First-principles data

Ba3Hg10In (Immm) / r²SCAN / electrons per atom (filled shells, In 5p) 3.0 / band centre from the Fermi level (filled shells, In 5p) -2.52 eV
K2PrInI6 (R3) / r²SCAN+rVV10 / electrons per atom (filled shells, K 3p) 6.0 / band centre from the valence band top (filled shells, K 3p) -13.46 eV / electrons per atom (filled shells, Pr 5d) 1.8 / electrons per atom (filled shells, In 5s) 1.9 / band centre from the valence band top (filled shells, In 5s) -2.63 eV / electrons per atom (filled shells, In 5p) 1.0
Sn3SeS3 (P21/m) / r²SCAN+rVV10 / electrons per atom (filled shells, Sn 5s) 1.6 / band centre from the Fermi level (filled shells, Sn 5s) -6.74 eV / electrons per atom (filled shells, Sn 5p) 1.9 / electrons per atom (filled shells, Se 4p) 4.5 / band centre from the Fermi level (filled shells, Se 4p) -3.32 eV / electrons per atom (filled shells, S 3p) 4.6
LaPdGeSi2 (I4mm) / r²SCAN / electrons per atom (filled shells, Ge 4s) 1.3 / band centre from the Fermi level (filled shells, Ge 4s) -9.04 eV / electrons per atom (filled shells, Ge 4p) 2.8 / band centre from the Fermi level (filled shells, Ge 4p) -3.82 eV / electrons per atom (filled shells, Si 3p) 2.6 / band centre from the Fermi level (filled shells, Si 3p) -3.83 eV
Li4Al3Si3O12Cl (P-43n) / r²SCAN / electrons per atom (filled shells, Al 3p) 0.7 / band centre from the valence band top (filled shells, Al 3p) -3.23 eV / electrons per atom (filled shells, Si 3p) 0.9 / band centre from the valence band top (filled shells, Si 3p) -3.74 eV / electrons per atom (filled shells, O 2p) 5.2 / band centre from the valence band top (filled shells, O 2p) -2.13 eV
Mg2GaGe (P21/m) / r²SCAN / electrons per atom (filled shells, Ge 4p) 3.7 / band centre from the Fermi level (filled shells, Ge 4p) -3.33 eV
LaPt3Au2 (P6/mmm) / r²SCAN / electrons per atom (filled shells, Au 5d) 9.6 / band centre from the Fermi level (filled shells, Au 5d) -4.93 eV
Tl2LaNpSe4 (P2/m) / r²SCAN+rVV10 / electrons per atom (filled shells, Tl 6s) 1.9 / band centre from the valence band top (filled shells, Tl 6s) -5.08 eV / electrons per atom (filled shells, Tl 6p) 0.9 / electrons per atom (filled shells, La 5d) 1.8 / electrons per atom (filled shells, La 4f) 0.2 / band centre from the valence band top (filled shells, La 4f) -2.05 eV
La2IrPd (Amm2) / r²SCAN / electrons per atom (filled shells, Pd 4d) 9.2 / band centre from the Fermi level (filled shells, Pd 4d) -3.49 eV
La6Pt3Te (P21/m) / r²SCAN / electrons per atom (filled shells, Te 5s) 1.7 / band centre from the Fermi level (filled shells, Te 5s) -11.94 eV / electrons per atom (filled shells, Te 5p) 4.5 / band centre from the Fermi level (filled shells, Te 5p) -3.64 eV
Fr4CoO4 (C2/m) / r²SCAN+U+rVV10 / electrons per atom (filled shells, Co 3d) 6.8 / band centre from the valence band top (filled shells, Co 3d) -4.65 eV / electrons per atom (filled shells, O 2p) 5.1 / band centre from the valence band top (filled shells, O 2p) -1.87 eV
Sr3Ga4Sn4 (Immm) / r²SCAN / electrons per atom (filled shells, Sn 5p) 3.0 / band centre from the Fermi level (filled shells, Sn 5p) -3.10 eV